First-principles data

Compound; Symmetry; System; Functional; Result
Na3CrS4; I-43m; bands: r2scan; DFT-r2SCAN; "frontier d-band width W 1.10 eV; t_max (frontier d bands) 0.070 eV; spread of the on-site energies of the frontier d orbitals 0.00 eV"
NaLaTc2O6; Pmn2_1; bands: pbesol; DFT-PBEsol; "frontier d-band width W 3.11 eV; t_max (frontier d bands) 0.346 eV; spread of the on-site energies of the frontier d orbitals 0.07 eV"
MoBr2Cl; Fddd; bands: r2scan; DFT-r2SCAN; "frontier d-band width W 1.17 eV; t_max (frontier d bands) 0.287 eV; spread of the on-site energies of the frontier d orbitals 0.08 eV"
vanadium(III) chloride; R-3; -; DFT-PBEsol; "frontier d-band width W 0.77 eV; t_max (frontier d bands) 0.148 eV; number of dimensions spanned by the strong hopping paths 2; spread of the on-site energies of the frontier d orbitals 0.06 eV"
VCl2; Fd-3m; -; DFT-PBEsol; "frontier d-band width W 1.36 eV; t_max (frontier d bands) 0.209 eV; spread of the on-site energies of the frontier d orbitals 0.03 eV"
Rb2NaNiF6; I4/mmm; -; DFT-PBEsol; "frontier d-band width W 1.81 eV; t_max (frontier d bands) 0.032 eV; spread of the on-site energies of the frontier d orbitals 1.58 eV"
CdI2-type TiCl2; P-3m1; bands: r2scan; DFT-r2SCAN; "frontier d-band width W 1.41 eV; t_max (frontier d bands) 0.259 eV; number of dimensions spanned by the strong hopping paths 2; spread of the on-site energies of the frontier d orbitals 0.22 eV"
KCuAlF6; P4mm; bands: pbesol; DFT-PBEsol; "frontier d-band width W 2.96 eV; t_max (frontier d bands) 0.390 eV; spread of the on-site energies of the frontier d orbitals 1.04 eV"
VOBr2; Imm2; bands: r2scan; DFT-r2SCAN; "frontier d-band width W 0.69 eV; t_max (frontier d bands) 0.146 eV; number of dimensions spanned by the strong hopping paths 1; spread of the on-site energies of the frontier d orbitals 0.00 eV"
NiPSe3; C2/m; -; DFT-PBEsol; "frontier d-band width W 1.31 eV; t_max (frontier d bands) 0.217 eV; spread of the on-site energies of the frontier d orbitals 0.01 eV"